Simulation summary

- niobium osmium boride Nb₂OsB₂ in P4/mnc, #128: DFT-r2SCAN volume per atom 12 Å^3/atom
- Y₃Ni intermetallic in Cmcm, #63: DFT-r2SCAN volume per atom 27 Å^3/atom